Calculated properties

formula	space group	case	method	remark	E(+/-) - E_VBM [eV]	E_CBM - E(+/-) [eV]
clinopyroxene CaZnGe2O6	C2/c	Sb on Ge's site	r2SCAN with HSE06 band edges	further charges may be stable	3.42	1.08
Be₄Te₃Se	P4̄m2, #115	Hᵢ center	DD-RSH-CAM	-	1.13	1.78